Formula & Symmetry & Case & Method & r_min(V–S), charge state q = +1 [angstrom] & Δr(V) from the lattice site, q = +1 [angstrom] & r_min(V–S), charge state q = 0 [angstrom] & Δr(V) from the lattice site, q = 0 [angstrom] \\
\hline
triclinic Ge4S3Se & P-1 & vanadium-for-Ge substitution, chemically ordered alloy, 2i site, 3 S neighbors, mean bond length 2.44 Å & r2SCAN+rVV10 & 2.37 & 0.68 & 2.47 & 0.74 \\